DFT results

orthorhombic F6 Hg1 Pb2 (Cmce, no. 64)
functional: HSE06
calculated least direct gap: 4.53 eV

monoclinic Cl1 Fe1 Li1 Mo1 O4 (P2_1/m, no. 11)
functional: HSE06
largest atomic moment: 3.39 μB
magnetisation: 0.00 T
lead of parallel spins over the best other order: -23 meV per magnetic atom

tetragonal Ge2 O6 Ti1 (P4_2/mnm, no. 136)
functional: r²SCAN+U
bulk modulus: 245 GPa

orthorhombic Bi1 Ca1 Fe1 O4 (Pna2_1, no. 33)
functional: r²SCAN+U
magnetic moment: 0.00 μB per atom